Calculated properties

| crystal | system | theory | remark | result |
|---|---|---|---|---|
| N_Ge or N_Si substitutional defect at the Ti$_{5}$Si$_{3}$(0001)/Si$_{0.5}$Ge$_{0.5}$(111) interface | 1.88·10¹⁴ at./cm² | HSE06 | another sort of site lies lower; the contact is strongly strained; a lone dopant may differ; an idealized interface; the same calculation in r2SCAN failed its lab check | ΔE (substituting for Si in bulk Si$_{0.5}$Ge$_{0.5}$, relative to the main interface site) 4.28 eV; E$_{rel}$ (replacing Si, Si$_{0.5}$Ge$_{0.5}$ atomic layer 3, ref. main interface site) 3.07 eV; energy for Si-site substitution in the second Ti$_{5}$Si$_{3}$ atomic layer with respect to the main interfacial site 0.00 eV; ΔE (substituting for Si in bulk Ti$_{5}$Si$_{3}$, relative to the main interface site) 3.60 eV |
| Fm$\bar{3}$m K$_{2}$PdCl$_{6}$(110)/Fd$\bar{3}$m Ag$_{2}$MoO$_{4}$(110) heterointerface | - | r²SCAN+rVV10 with HSE06 band edges | - | valence band offset (K$_{2}$PdCl$_{6}$ relative to Ag$_{2}$MoO$_{4}$) -0.88 eV; conduction band offset (K$_{2}$PdCl$_{6}$ relative to Ag$_{2}$MoO$_{4}$) -2.24 eV |
| ZrS$_{2}$ monolayer/Nb(110) | - | r²SCAN+rVV10 with HSE06 band edges | this method failed a lab check: a barrier's change between two contacts, against spectra | φ$_{Bn}$ 0.601 eV; φ$_{Bp}$ 1.385 eV |
| Pd(001)/YVO$_{4}$(100) | - | r²SCAN+rVV10 | - | equilibrium interfacial distance d$_{0}$ 1.89 Å |
| amorphous Ti0.8La0.2O1.38N0.35 on 4H-SiC | - | r²SCAN with hybrid band edges | a learned potential made the glass | valence-band offset ΔE$_{v}$ (barrier for holes) 1.20 eV |
| phosphorene monolayer/Ru(11$\bar{2}$0) | - | r²SCAN+rVV10 with HSE06 band edges | the sheet didn't stay whole; this method failed a lab check: a barrier's change between two contacts, against spectra | φ$_{Bn}$ 0.60 eV; φ$_{Bp}$ 0.918 eV |
| Fe(110) on Mo2C(110) (ζ-Fe2N structure) | - | r²SCAN+rVV10 | - | W$_{sep}$ 4.02 J/m2; work of adhesion (capped at twice the metal surface energy) 4.02 J/m2; Young's contact angle 65 °; equilibrium interfacial distance d$_{0}$ 1.56 Å |
| P$\bar{4}$m2 AlGaAs$_{2}$(112) [zincblende (110)]/Fd$\bar{3}$m Si(110) heterointerface, coincidence cell 3 | - | r²SCAN+rVV10 with dielectric-dependent hybrid r²SCAN band edges | not checked against measurements | valence band offset (AlGaAs$_{2}$ relative to Si) -0.28 eV; conduction band offset (AlGaAs$_{2}$ relative to Si) 0.47 eV |
| Si(110) covered by Ni$_{2}$Si, with interfacial Y | - | r²SCAN | - | γ$_{int}$ 0.67 J/m2 |
| Pm$\bar{3}$m RuAl(100) deposited on F$\bar{4}$3m ThNiSn(100) | - | r²SCAN+rVV10 | this method failed a lab check: work of separation | W$_{sep}$ 4.24 J/m2 |
| C2/c ZnSiO$_{3}$(110)/Fm$\bar{3}$m ZrO$_{2}$(111) heterointerface | - | r²SCAN+rVV10 with HSE06 band edges | - | valence band offset (ZnSiO$_{3}$ relative to ZrO$_{2}$) -1.02 eV; conduction band offset (ZnSiO$_{3}$ relative to ZrO$_{2}$) -0.46 eV |
| Os/a-HfSiO$_{4}$ | - | r²SCAN with HSE06 band edges | a learned potential made the glass; doubtful | φ$_{Bp}$ 4.126 eV |